DFT results

wurtzite AlN (P63mc), Cd on Al's site, charge 0, spin 1/2, about C3v symmetry, nucleus: N with 4 Al at 1.91 to 1.92 Å, 5.22 Å from the atom with the most spin
functional: HSE
smallest-magnitude principal value of the ¹⁴N hyperfine tensor: 1.59 MHz
principal component of A(¹⁴N) with the second-largest magnitude: 1.59 MHz
largest-magnitude principal component of the nitrogen-14 hyperfine interaction: 3.72 MHz
core contribution to A_iso(¹⁴N): -0.64 MHz

a-SiO2 terminated by OH at an areal density of 4.1 nm⁻², band of the twist of CH2 bonded to two C (one mode per cell) at the reacting site after the step O-H* + O-Si(nPr)Cl2* → (O)2Si(nPr)Cl* + HCl (earlier: Si(nPr)Cl3 binds at O-H and loses Cl as HCl), 1.5 nm² cell
functional: r2SCAN+rVV10
remark: one small patch, and a learned potential made the glass; the product may have lower forms
fraction of the band's vibrational character from the assigned motion: 72 %

polar orthorhombic HfO2 (Pca21), hydrogen at an interstitial site neighboring a substitutional fluorine impurity at the oxygen site (H_{i}–F_{O}), charge -2, at a 3-fold site of O, C1 symmetry
functional: RPBE at r2SCAN's lattice
shortest H–Hf bond length at the defect (96-site supercell, single k-point): 1.909 Å
F-H bond distance at the defect in the 96-site cell with one k-point: 2.174 Å

non-crystalline InGaZnO4 formed by cooling at 3 kelvin per picosecond, O atom (bonded to 2 Ga and 1 Zn; 2.33 Å from the defect) at an O vacancy with one H 4.4 Å away (charge +1; as H on metal; the missing O was bonded to 2 Ga and 1 Zn; the metals nearest to the vacant site are Ga at 1.8 Å, Ga at 2.0 Å, Zn at 2.7 Å, Zn at 2.9 Å and Zn at 3.2 Å)
functional: r²SCAN
remark: such values missed their lab check; a learned potential made the glass; the sign means little, as η is near 1
oxygen-17 quadrupolar coupling C_Q: 5.45 MHz
electric field gradient asymmetry parameter: 0.96

amorphous mixed oxide of indium, gallium and zinc in the atomic proportions 3:2:1, O atom (bonded to 2 In and 1 Ga at 1.91 to 2.12 Å), defect-free, quenched sample 3
functional: HSE06 on r2SCAN geometries
remark: such values missed their lab check; a learned potential made the glass
oxygen-17 quadrupolar coupling C_Q: 3.33 MHz

In2O3 (amorphous), reaction In-O + NH3 → In-NH2 + H-O of one molecule with one In-O bond, at one 2.15 Å bond picked as typical, with the attacked In bonded to 5 O, and the leaving O to 4 In at angles of 99°, 102° and 107° to the bond
functional: r2SCAN+rVV10
remark: not checked against measurements; a learned potential made the glass; other bonds change too; the search is unsure in glasses with a metal
E(pre-reaction complex) − E(empty glass) − E(free molecule): 2.39 eV

Ge(111), with one F on each top Ge atom, etch step (*Ge)2GeF2 + HCl(g) → (*Ge)GeClF2 + *GeH (HCl breaking the Ge-Ge back bond; once the site has reacted with 1 F2), 1.25 nm² cell
functional: HSE06-D3(BJ)//r2SCAN+rVV10
remark: not checked against measurements; an adsorbed atom starts beneath the surface
adsorption energy of the unreacted molecule (negative = exothermic): -0.20 eV
ΔE (separated reactants → product, best site): -0.02 eV

reaction Si2Cl6* → 2 SiCl3* on Ni/Si-terminated NiSi(111) precovered with 5.2 Cl per nm², 1.16 nm² cell
functional: r2SCAN+rVV10//rev-vdW-DF2
remark: the same calculation in rev-vdW-DF2 missed its lab check on clean surfaces' barriers; the search may have missed a lower arrangement of the layer; only an estimate, as no saddle converged; the clean surface's value is doubtful
ΔEa,app (covered − clean), with gas-phase reference states: 2.09 eV

diffusion of the interstitial B along the coincidence interface of tetragonal MoSi2(110) with Ta-terminated WC-type TaN(0001), matched at 4:9 surface cells, rotated by 0.1°, TaN strained by 2.8% and 2.5%
functional: GGA-PBEsol
remark: the same calculation in r2SCAN missed its lab check; an idealized interface
segregation energy relative to the same defect in bulk MoSi2 (negative = favourable): -1.79 eV

cyclo[CCHCHCHCH] adsorbed on the (211) face of Ir carrying an O precoverage of 5.5 per nm², 1.09 nm² cell
functional: RPBE//rev-vdW-DF2
remark: the same calculation in rev-vdW-DF2 missed its lab check on clean surfaces
formation energy w.r.t. CH4(g) + H2(g): 7.00 eV
adsorption energy relative to that on the clean surface (positive = destabilized): 0.93 eV

bare hex-La2O3(0001), ordered monolayer of the thiol C8H18S (R-SH → RS* + H*, R = octyl, H* on a surface anion), 3.74 molecules per nm², 2 per cell
functional: rev-vdW-DF2
remark: includes a rearrangement of the surface
N_gauche in the tails: 0 per cell
average number of bonds to the surface: 3 per molecule
average S(molecule)–La(surface) bond distance: 3.10 Å

Ga1 Sb1 (F-43m), in shear on (001) along [110], other stresses relaxed
functional: r²SCAN
remark: not checked against measurements
shear strain (engineering) at peak stress: 28 %

H interstitial close to the Ge(001)/Al2O3 interface, 0.7 Å into the amorphous Al2O3 from interface 1, the upper (001) face of Ge against Al2O3, bonded to 1 O at charge +1, bonded to 1 O at charge -1
functional: r²SCAN
remark: one site in one model; includes a wider rearrangement of the stack; the H stays a proton, with its electrons on the stack's own atoms; its depth differs with its charge; the same calculation in HSE06 missed its lab check
trap energy ET − EV for the +1/-1 transition, referenced to the Ge valence band: 0.18 eV

bare CoSi2(111), ending in a Si-Co-Si trilayer, ordered monolayer of the phosphonic acid C4H11O3P (R-PO(OH)2 → RPO3H* + ½ H2, R = butyl), 3.28 molecules per nm², 2 per cell
functional: r2SCAN+rVV10 on rev-vdW-DF2 geometries
remark: this kind of calculation missed its lab check; such changes were mostly too negative; a proton has passed between the heads, so the equation gives their average form; includes a rearrangement of the surface
work function shift ΔΦ on coating: -2.74 eV

amorphous mixed oxide of indium, gallium and zinc in the atomic proportions 1:3:6, In atom (bonded to 5 O and 1 H; to 6 O without the defect; 2.30 Å from the defect) at an O vacancy holding one H (charge +1; as H on metal; the missing O was bonded to 3 In and 1 Zn; nearest metals In at 2.2 Å, In at 2.5 Å, Zn at 2.5 Å, In at 2.5 Å and In at 3.0 Å)
functional: LAK on r2SCAN geometries
remark: such values missed their lab check, which had only other elements; a learned potential made the glass; the sign means little, as η is near 1
¹¹⁵In quadrupolar coupling constant C_Q: 186 MHz

bare tetragonal SrTiO3(001), TiO2-ended, ordered monolayer of the sulfonic acid C12H26O3S (R-SO3H → RSO3* + H*, R = dodecyl, H* on a surface anion), 2.2 molecules per nm², 2 per cell
functional: rev-vdW-DF2
remark: this kind of calculation missed its lab check; such tilts were far too large
mean θ_tilt (tail axis to surface normal): 66 degrees

reaction AlH2(dmap)* → AlH(dmap)* + H* on Al/Cu-terminated η2-CuAl(001) (axes b < c < a), dmap: 1-dimethylamino-2-propoxide
functional: r2SCAN+rVV10//rev-vdW-DF2
remark: this method puts whole depositions too far uphill
reaction energy with each species adsorbed separately: 0.44 eV

amorphous In-Ga mixed oxide with a molar In-to-Ga ratio of 3:1, O atom (bonded to 3 In and 1 Ga; 2.59 Å from the defect) at interstitial H (charge +1; as a hydroxyl; nearest metals Ga at 2.4 Å, In at 2.6 Å, In at 2.7 Å, In at 2.8 Å and In at 3.1 Å)
functional: r²SCAN
remark: such values missed their lab check; a learned potential made the glass
oxygen-17 quadrupolar coupling C_Q: 2.27 MHz
electric field gradient asymmetry parameter: 0.42

single palladium adatom at an A-type step, with its square microfacet, on Ti(0001)
functional: transition-state theory on RPBE with PBEsol's prefactor
remark: the same calculation in r2SCAN+rVV10 missed its lab check on barriers
k_terrace per path for hopping (T = 25 °C): 1.5e+09 s⁻¹
k_terrace per path for hopping (T = 100 °C): 6.4e+09 s⁻¹
k_terrace per path for hopping (T = 250 °C): 3.4e+10 s⁻¹
k_terrace per path for hopping (T = 400 °C): 8.7e+10 s⁻¹

Ta substituting for Al at the (211) twin boundary of θ-CuAl2, 1.36 solute atoms per nm²
functional: PBEsol + Landauer transport
remark: the same calculation in r2SCAN missed its lab check on pure metals' clean boundaries; may include another fault beside the boundary; may not be converged
impurity-induced excess boundary resistance (resistance × area): 0.12 fΩ m²
area-normalized resistance: 0.987 fΩ m²
mean electron reflectivity: 49.4 %
area-normalized Landauer conductance: 0.5001 ×10¹⁵ S/m²

an extra Ni atom in amorphous TiSi2O6, charge +2, mean over cells' lowest sites
functional: r²SCAN
remark: this method missed its lab check; a learned potential made the glass
dNN of Ni: 1.92 Å

hydrogenated amorphous silicon, with 10% H (modelled as H12Si108), reaction Si-Si + CH3OH → Si-OCH3 + H-Si of one molecule with one Si-Si bond, at one 2.29 Å bond picked as typical, with the attacked Si bonded to 2 H and 2 Si, and the leaving Si to 4 Si at angles of 101°, 103° and 132° to the bond, with the molecule beside it, before it reacts
functional: r2SCAN+rVV10
remark: a learned potential made the glass
Bader effective charge of the Si being attacked: 1.25 e
partial charge (Bader) on the leaving Si: -0.06 e
net Bader charge on the reacting molecule's O: -1.22 e
Bader charge of the transferred hydrogen: 0.61 e

β-Mo2N, clean (001) surface, ordered monolayer of the carboxylic acid C9H18O2 (R-COOH → RCOO* + ½ H2, R = octyl)
functional: r2SCAN+rVV10 on rev-vdW-DF2 geometries
remark: this kind of calculation missed its lab check; r2SCAN+rVV10's magnetism here may be an artefact
surface coverage giving the lowest energy per molecule, out of 3.69 and 5.54: 5.54 molecules/nm²

dissociation of adsorbed CH3CH2OH to adsorbed CH3CH2O and H on Rh(111) with 1.9 preadsorbed acetylacetonate ligands per nm², 1.57 nm² cell, acac: acetylacetonate
functional: RPBE//rev-vdW-DF2
remark: the barrier may be too high, as the path starts above the reactants' lowest state; the clean surface's cell may differ in width
ΔEa,app (covered − clean), with gas-phase reference states: 0.37 eV